DFT results

DFT (r2SCAN) predicts that intermetallic Ag5Al7 in Amm2, No. 38 has a N(E_F) of 0.29 per eV per atom.
DFT (r2SCAN) gives Pt3Ag2Au in P-3m1 a N(E_F) of 0.40 per eV per atom.
DFT (r2SCAN) gives Hf2Pt9Zn in P4/mmm a N(E_F) of 0.53 per eV per atom.
DFT (r2SCAN) predicts that intermetallic CaYMg17 in R3m, No. 160 has a N(E_F) of 0.42 per eV per atom.
DFT (r2SCAN) predicts that intermetallic Ca3PdPt8 in R-3m, No. 166 has a N(E_F) of 0.61 per eV per atom.
DFT (r2SCAN) predicts that intermetallic V3Mn in R-3m, No. 166 has a N(E_F) of 0.77 per eV per atom.
DFT (r2SCAN) gives intermetallic Ti6Mn5Rh in Immm, No. 71 a N(E_F) of 0.65 per eV per atom.
DFT (r2SCAN) predicts that RbCoPu2S4 (rubidium cobalt plutonium sulfide) in Cmcm, No. 63 has a N(E_F) of 0.26 per eV per atom.